Simulation summary

| Crystal | Space group | Case | Theory | Remark | Result |
|---|---|---|---|---|---|
| BeCdSe2 | P-4m2 | neutral Cd-site vacancy (V_Cd), calculated in a cell of 32 atoms | DFT (r2SCAN) | - | total spin magnetic moment of the cell 2 Bohr magnetons; largest on-site spin moment 0.246 Bohr magnetons |
| β′-MoO3 | P21/c | Lu substituting for Mo (site 1 of 2), 1 in 8 | r²SCAN+rVV10 | - | total spin magnetic moment of the cell 3 Bohr magnetons; largest on-site spin moment 0.860 Bohr magnetons |
| BZrN2Cl | I-4m2 | O substituting for N, 1 in 10 | r²SCAN+rVV10 | - | total spin magnetic moment of the cell 1 Bohr magnetons; largest on-site spin moment 0.275 Bohr magnetons |
| kyanite (Al2SiO5) | P-1 | Pt substituting for Al (site 4 of 4), 1 in 8 | optB86b-vdW | - | total spin magnetic moment of the cell 1 Bohr magnetons; largest on-site spin moment 0.613 Bohr magnetons |
| CsScMnBr6 | P312 | substitutional Cl impurity at the Br site (Cl_Br), doped with 5.56% chlorine | PBEsol+SOC | - | total spin magnetic moment of the cell 14.99 Bohr magnetons; largest on-site spin moment 4.414 Bohr magnetons; maximum on-site orbital magnetic moment (absolute value) 0.012 Bohr magnetons |
| ZnGeO3 | Pnma | Mo substituting for Ge, 1 in 8 | r²SCAN+D3(BJ)-ATM | - | total spin magnetic moment of the cell 2 Bohr magnetons; largest on-site spin moment 1.201 Bohr magnetons |
| Ba2VN3 | Cmcm | neutral N-site vacancy (v_N) (5-fold site), calculated in a cell of 36 atoms | r²SCAN+rVV10 | doubtful: the moment doesn't fit the electron count, so bands are partly filled on this k-mesh | total spin magnetic moment of the cell 0.833 Bohr magnetons; largest on-site spin moment 0.148 Bohr magnetons |
| Al3B2As5 | Cm | neutral As vacancy (next to 1 B), 30-atom cell | TASK | - | total spin magnetic moment of the cell 0.991 Bohr magnetons; largest on-site spin moment 0.150 Bohr magnetons |
| palladium(II) selenite | - | neutral Pd-site vacancy (V_Pd) in a sheet, calculated in a cell of 40 atoms | AM05 | doubtful: the moment doesn't fit the electron count, so bands are partly filled on this k-mesh | total spin magnetic moment of the cell 1.147 Bohr magnetons; largest on-site spin moment 0.212 Bohr magnetons |
| Cs2TiP2 | Ibam | substitutional vanadium impurity at the Ti site, 1 of 6 replaced | r²SCAN+rVV10 | - | total spin magnetic moment of the cell 1 Bohr magnetons; largest on-site spin moment 0.814 Bohr magnetons |
| rock-salt YN | Fm-3m | Pb substituting for Y, 1 in 16 | DFT (LDA) | doubtful | total spin magnetic moment of the cell 0.368 Bohr magnetons; largest on-site spin moment 0.062 Bohr magnetons |
| magnesium orthogermanate | Imma | substitutional Ga impurity at the Ge site (Ga_Ge), 1 of 4 replaced | DFT (r2SCAN) | - | total spin magnetic moment of the cell 1 Bohr magnetons; largest on-site spin moment 0.169 Bohr magnetons |